First-principles data

Task: estimate the rev-vdW-DF2 result for CF₂O(ads) on Mo(110) (remark: this method missed its lab check on binding energies; some starts fell apart, so it may be short-lived).
Answer: harmonic free energy of adsorption at 10 Pa and 200 °C -0.21 eV, harmonic free energy of adsorption at 10 Pa and 300 °C 0.05 eV and harmonic free energy of adsorption at 10 Pa and 400 °C 0.30 eV